| Crystal | Space group | Theory | Lattice parameter a [Å] | Unit cell dimension c [Å] | Density ρ [g/cm^3] | Average distance from each atom to its closest neighbor [Å] | Shortest Pb–neighbor distance in the first coordination shell [Å] | d_max from Pb to its first coordination shell [Å] |
|---|---|---|---|---|---|---|---|---|
| PbSnSSe | P4/mmm | LDA | 4.157 | 5.894 | 7.126 | 2.939 | 2.939 | 2.947 |